Compound; Theory; Remark; Inverse interface capacitance (electronic and ionic response) [m²/F]; Relaxed-ion equivalent oxide thickness change ΔEOT [Å]
film of Pnma LaYO₃(001) on Im3̄m Mo(110); r2SCAN+rVV10; "it rests on a soft mode; an idealized interface; this method failed its lab check"; 0.4; 0.1
film of Fm3̄m CaF₂(110) on Pnma SrRuO₃(100); r2SCAN+rVV10; "an idealized interface; this method failed its lab check"; 3.4; 1.2
film of Pbca HfO₂(011) on Fm3̄m Pt(111); r2SCAN+rVV10; "an idealized interface; this method failed its lab check"; -1.7; -0.6
film of R3̄m YOF(011̄2) on Fm3̄m Ag(111); r2SCAN+rVV10; "an idealized interface; this method failed its lab check"; 1.2; 0.4